Formula; Functional; Remark; Result
TiB deposited on InP(100); DFT-r2SCAN; -; γ_int 0.67 J m⁻²
Bi(0001)/KSmS2(10-11) junction; r2SCAN+rVV10; this method failed a lab check: work of separation; separation work 0.28 J m⁻²
ScCo deposited on F-terminated diamond(110); r2SCAN with HSE06 band edges; this method failed its lab check; "Schottky barrier height for electrons 3.24 eV; Schottky barrier height for holes 2.06 eV"
GaAsP (P content 62.5%)–AlP heterointerface, strained to Al0.5625Ga0.4375As (110); HSE06 + spin-orbit coupling; -; "barrier height for electrons going from GaAs0.375P0.625 to AlP -0.322 eV; barrier height for holes going from GaAs0.375P0.625 to AlP 0.706 eV; calculated bandgap of GaAs0.375P0.625 1.657 eV; calculated bandgap of AlP 2.041 eV"
crystalline HfTi–HfO2 interface, with 4.5 O/nm² at the interface; r2SCAN with HSE06 band edges; "a learned potential made the glass; doubtful"; Schottky barrier height for holes 4.494 eV
Sc(0001) on TiSi-ended Ti5Si3(0001) (Mn5Si3 structure); r2SCAN+rVV10; -; "ideal work of separation (W_sep) 3.18 J m⁻²; min(W_sep, 2γ_metal) 3.00 J m⁻²; θc 0 degrees; separation between the metal and substrate slabs 2.08 angstrom"
Rh(001) coating on CaF2(110) (fluorite structure); r2SCAN+rVV10; -; separation between the metal and substrate slabs 2.51 angstrom
PdTe2 deposited on 6H-SiC(0001); r2SCAN with HSE06 band edges; this method failed its lab check; "Schottky barrier height for electrons 0.90 eV; Schottky barrier height for holes 2.00 eV"